Simulation summary

Calculations on MgMn2Au9 [P4/mmm] with r2SCAN yield a total magnetic moment per atom of 0.00 μB/atom.
With r2SCAN+rVV10, we obtain for C14H16O4Se [C2/c] an effective mass of electrons at an angle of 2° to the crystallographic c axis of 3.0 m0, a conduction-band effective mass along b of 5.3 m0 and a me* at 2° from the (100) plane normal of 27 m0.
With r2SCAN with spin–orbit coupling, we obtain for ThPaN3 [Pnma] a valence-band spin splitting Δv of 0.00 meV, a spin-splitting parameter α of the valence band of 0.00 eV Å, a conduction-band spin splitting Δc of 0.00 meV and a conduction-band spin-splitting coefficient α of 0.00 eV Å.
With r2SCAN+U, we obtain for CaFe2O4 (monocalcium ferrite) [Pmmn] an effective hole mass parallel to a of 0.71 m0 and a hole effective mass along the c axis of 6.0 m0.
With r2SCAN, we obtain for RbPbGaF6 [P312] a ΔEf of -2.81 eV atom⁻¹.
Calculations on ScZn11Ge [C2/m] with r2SCAN yield a real permittivity ε′ at 633 nm of -9.9 and an imaginary part of the relative permittivity at 633 nm of 41.
Calculations on Y4PdO7 [P-1] with r2SCAN yield an average QTAIM atomic volume of Y of 12.4 Å³, an average QTAIM atomic volume of Pd of 16.4 Å³ and an average QTAIM atomic volume of O of 13.5 Å³.
With r2SCAN, we obtain for Ca4MgZnIn2 [R-3m] an optical reflectivity R at 450 nm of 60 %, an optical reflectivity R at 550 nm of 59 %, an optical reflectivity R at 633 nm of 49 % and an optical reflectivity R at 650 nm of 50 %.